mBEEF gives LuNiC2 (P4/nmm) (remark: doubtful: it includes the strain energy of another functional's geometry) an energy of formation of -0.30 eV/atom.

MACE-MPA-0 (machine-learned potential) predicts that MnNF (Pmn21) has a volume of 11.8 Å³/atom.

GLLB-SC gives ScSb3Se4TeS (Pm) (at a pressure of 4.5 GPa) a theoretical band gap of 0.30 eV.

EAM (force field) gives the Pd-Ni-Au compound PdNiAu6 (I4/mmm) a bulk modulus of 169 GPa.

OFR2 gives the lead aluminum bismuth oxide Pb2AlBiO6 (I4/m) a hole mass (harmonic mean over directions) of 0.831 m_e.

MACE-MPA-0+D3(BJ) (machine-learned potential) predicts that Mg2Hg2S3Te (R3m) has a bulk modulus of 47 GPa.

HSE06 gives the scandium platinum germanide ScPt2Ge (Cmcm) a density of states within about 0.2 eV of the Fermi level of 0.198 states/eV per atom.

PBEsol predicts that A15 Nb3Sn (Pm-3n) (+1% biaxial strain in the (001) plane) has a density of states within about 0.2 eV of the Fermi level of 1.365 states/eV per atom and a mean in-plane stress, positive in tension of 2.018 GPa.

GLLB-SC gives the barium strontium titanium oxide BaSr2Ti3O9 (P4/mmm) (ε_biax = +2% in the (100) plane) a theoretical band gap of 3.74 eV.

r²SCAN predicts that the Sc-Ni-Zn compound ScNi2Zn (P4/mmm) has a density of states within about 0.2 eV of the Fermi level of 0.430 states/eV per atom, a mean Fermi velocity of 4.638 10⁵ m/s, a shear modulus (Hill average) of 47.73 GPa, a Young's modulus (Hill average) of 128.1 GPa, an elastic constant C11 of 162.6 GPa and an elastic constant C12 of 133.3 GPa.

HSE06 predicts that Zn7HgSe7Te (P3m1) (uniaxial [0001] strain of -1%) has a lattice constant a of 4.113 Å, a lattice constant c of 26.75 Å, a density of 5.674 g/cm³, a mean distance to the nearest neighbour of 2.482 Å, a shortest distance from Zn to its first shell of neighbours of 2.450 Å and a longest distance from Zn to its first shell of neighbours of 2.642 Å.

PBEsol gives the Co-Sn compound CoSn (P21/c) a mean distance from the Co site to its 13 nearest neighbours of 2.839 Å.